scandium aluminate perovskite (Pnma, no. 62), hafnium substitutional on aluminum (HfAl), 1 out of 8 / v2-sregTM (remark: doubtful: differences from other cells or methods may come from unequal k-meshes, smearings or other settings) / maximum local spin moment: 0.278 Bohr magnetons